First-principles data

Formula, Symmetry, System, Method, Remark, Result, experiment
AgCuS, No. 62, "(010) face, 4.0 Å thick layer", PET-OMAD-S (machine-learned potential), -, surface energy γ 0.4 J/m², -
chalcopyrite CuInSe2, I-42d, "(110) surface, 8.2 Å film", DFT-LDA, -, conduction band minimum below the vacuum level 4.5 eV, "CuInSe2 (chalcopyrite, I-42d): electron affinity 4.58 eV (300 K)"
CrB-type NiB, -, "(100) face, 4.3 Å thick layer", DFT (PBE), doubtful: it includes the strain energy of another functional's geometry, surface energy γ 2.4 J/m², -
ordered In₀.₇₅Ga₀.₂₅Sb, No. 8, "(010) face, 11.5 Å thick layer", DFT (PBE), -, ionization potential 4.5 eV, -
CdTe, P3m1, -, PBE0, -, calculated widest band gap in the vicinity of the Fermi level 2.399 eV; calculated gap between the highest occupied and lowest unoccupied levels 2.399 eV, CdTe (F-43m): band gap 1.45 eV (298 K)
Zr₂Al, No. 140, "neutral carbon in an interstitial position, 24-site supercell, μ_Al at the Al-rich limit", DFT (PBE), -, defect formation enthalpy ΔHf -0.4 eV, -
BiSbSe₂Te, -, "neutral selenium-site vacancy (next to 2 Bi and 1 Sb) in a sheet, calculated in a cell of 20 atoms", HSE06@PBE, -, ionization potential 5.0 eV, -
α-Sn, No. 227, "(111) face, slab thickness 7.6 Å, H-passivated", r2SCAN meta-GGA, -, conduction band minimum below the vacuum level 4.3 eV, -
ordered Cu₂Cd₀.₅Zn₀.₅SnS₄, No. 111, "vanadium substituting for tin (site 2 of 2), substitution level 1/4", DFT (PBEsol), -, net magnetic moment of the simulation cell (spin only) 1 Bohr magnetons; maximum atom-resolved spin moment 1.047 Bohr magnetons, -
ordered Ta₀.₈Nb₀.₂C, No. 12, "(100) face, 13.7 Å thick layer", vdW-DF-C09, doubtful: it includes the strain energy of another functional's geometry, surface energy γ 4.0 J/m², -
ordered AlSe₀.₅S₀.₅, No. 160, "atomically thin sheet, 1 monolayer", PBE+D3(BJ), -, conduction band minimum below the vacuum level 4.0 eV, -
LiYGa₄, No. 187, "(112̄0) face, 6.5 Å thick layer", DFT (PBE), -, workfunction 4.2 eV, -
ordered Mg₀.₂₅Zn₀.₇₅O, No. 8, "(010) face, 4.9 Å thick layer", PBE0@PBE, -, conduction band minimum below the vacuum level 3.3 eV, -
ordered MgS₀.₅Te₀.₅, No. 8, "(010) face, 6.5 Å thick layer", HSE06 hybrid DFT, -, calculated VBM–CBM gap 3.3 eV, -
rutile HfO2, P42/mnm, "(001) surface, 11.3 Å film", DFT (PBE), -, conduction band minimum below the vacuum level 2.0 eV, HfO2 (phase not stated): electron affinity 2.5 eV
AuIn₂Sb₂, No. 13, -, DFT (PBEsol), -, formation enthalpy -0.1 eV per atom, -
ordered Al₀.₅Ga₀.₅P₀.₅As₀.₅, No. 26, -, DFT-LDA, -, formation enthalpy -0.4 eV per atom, -
ordered Hf₀.₅Ti₀.₅N, No. 187, "(112̄0) face, 4.6 Å thick layer", DFT (PBEsol), -, DOS near EF (about ±0.2 eV) 0.652 states/eV per atom, -
NaYS₂, No. 166, "(112̄0) face, 6.0 Å thick layer", DFT (PBE), -, average nearest-neighbor distance ⟨dNN⟩ 2.690 Å; height difference between the highest and lowest nuclei in the film 4.026 Å; closest atom–atom distance 2.602 Å, -
KNb₄O₅F, No. 123, "nitrogen substituting for oxygen (4-fold site), substitution level 1/15", r2SCAN meta-GGA, -, cell length a 4.156 Å; c 8.391 Å; mean dopant–neighbour distance over the 4 closest atoms 2.047 Å; volumetric strain based on volume per atom -0.075 %, -
In₆P₅As, No. 21, "neutral phosphorus-site vacancy (site 2 of 3), 24 atoms per supercell, pure elements as reference", PET-OMat-S (machine-learned potential), -, defect formation enthalpy ΔHf 2.1 eV, -
LaAgO2, R-3m, "(11-20) surface, 3.8 Å film", DFT (PBE), -, surface energy γ 0.5 J/m², -
Pd2Au3Ag, C2/m, "(010) surface, 12.8 Å film", PET-OMAD-S (machine-learned potential), -, surface energy γ 1.5 J/m², -
WS₂, -, "neutral sulfur-on-tungsten antisite in a sheet, 36-site supercell, μ_S at the S-rich limit", r2SCAN meta-GGA, doubtful: it includes the strain energy of another functional's geometry, defect formation enthalpy ΔHf 3.9 eV, -